DFT results

When RbScIn2I6 [R3] is calculated with PBEsol, the low-frequency dielectric constant is 11.7.
We ran PBEsol on rhombohedral ordered MgSe0.25Te0.75 [R3m, rhombohedral] (under biaxial strain of -2.4% in the (0001) plane) and found that its low-frequency dielectric constant is 7.8.
We ran PET-OMat-S (machine-learned potential) on HgCdSSe [P63mc] and found that its cell volume per atom is 28.4 Å3/atom.
When MnSb2O6 [P-31m] is calculated with PBEsol+DMFT, the largest persistent d-electron local moment in the paramagnet is 4.876 μB and the largest instantaneous d-electron local moment is 4.888 μB.
When yuanjiangite (AuSn) (+1% axial strain in the [1-100] direction) is calculated with HISS (remark: doubtful: the k-mesh, or the interpolation on it, may be too coarse; without LO-TO splitting), the highest Γ-point phonon frequency is 159 cm^-1.
We ran PBEsol on monoclinic Y4N2O3 [C2/m, monoclinic] and found that its bulk elastic modulus is 124 GPa.
When CaPtAs [P-6m2] (on the lattice of LaPtAs) is calculated with HSE06, the calculated bandgap energy is 0.00 eV. In experiments on unstrained CaPtAs (I41md), the band gap is 0 eV (a metal, no gap).
When Li2BaTiO4 [I-42m] is calculated with DD-r2SCANH, the calculated bandgap energy is 7.49 eV.
We ran PBEsol on orthorhombic TaPt [Cmcm, orthorhombic] and found that its Voigt-Reuss-Hill Poisson ratio ν_VRH is 0.390, its longitudinal wave velocity of the polycrystalline aggregate is 4.210 km s⁻¹, its polycrystalline shear wave velocity is 1.786 km s⁻¹ and its Θ_D (elastic) is 237.1 K.
When rhombohedral CaPdAgGa [R3m, rhombohedral] (fixed CaPdCuGa cell) is calculated with HSE06, the calculated bandgap energy is 0.00 eV.
We ran PBEsol on tetragonal B7N5As2 [I-4m2, tetragonal] (fixed B7N5P2 cell) and found that its N(E) within ~0.4 eV of E_F is 0.059 states/eV per atom.
When tetragonal BaSrCuO2Se [I4/mmm, tetragonal] (+1.5% equibiaxial strain in (001), other strain components zero) is calculated with r2SCAN (remark: without LO-TO splitting), the highest Γ-point phonon frequency is 430 cm^-1.
We ran BEEF-vdW on cubic MgZnSi [F-43m, cubic] and found that its cell volume per atom is 19.2 Å3/atom.
We ran HSE06 on cubic WMnMoAl [F-43m, cubic] (fixed WMnFeAl cell) (remark: without LO-TO splitting) and found that its highest Γ-point phonon frequency is 425 cm^-1.
We ran PBEsol+DMFT on tetragonal Rh3CuAl4 [P4/mmm, tetragonal] and found that its calculated bandgap energy is 0.00 eV.
When rhombohedral ScZrPSe [R3m, rhombohedral] is calculated with HSE06, the calculated bandgap energy is 0.00 eV.
When tetragonal CaSn2Sb [P4/mmm, tetragonal] (under biaxial strain of -3% in the (001) plane) is calculated with r2SCAN+D3(BJ), the cell volume per atom is 26.0 Å3/atom.
We ran MACE-MPA-0 (machine-learned potential) on cubic Na3TeF [Pm-3m, cubic] (under biaxial strain of -1.6% in the (001) plane) (remark: without LO-TO splitting) and found that its highest Γ-point phonon frequency is 247 cm^-1.
We ran HSE06+BSE on tetragonal MgSeO4 (magnesium selenate) [I-4, tetragonal] (under biaxial strain of -1.5% in the (001) plane) and found that its electron–hole binding energy of the lowest direct excitonic state is 2.947 eV, its optical gap (lowest bright exciton) is 4.727 eV and its refractive index at λ = 589 nm from the Bethe–Salpeter equation is 1.572.
When orthorhombic MgHg2S3 [Immm, orthorhombic] (fixed MgCd2S3 cell) is calculated with r2SCAN, the lowest Γ-point phonon frequency excluding acoustic modes (imaginary reported as negative) is 34.08 cm^-1.
We ran r2SCAN+D4 on trigonal ordered Ba0.5Sr0.5Al1.5Ga0.5O4 [P3, trigonal] (remark: doubtful) and found that its harmonic mean of the directional hole effective masses is 2.351 mₑ.
When MgCdZr2Zn2 [Imma] is calculated with LDA, the N(E) within ~0.4 eV of E_F is 0.561 states/eV per atom.
When trigonal ordered PtSe1.5Te0.5 [P3m1, trigonal] (at a pressure of 1 GPa) is calculated with r2SCAN+D3(BJ), the cell volume per atom is 21.1 Å3/atom.
We ran r2SCAN on Ti4NiCu [P4/mmm] (remark: without LO-TO splitting) and found that its highest Γ-point phonon frequency is 317 cm^-1.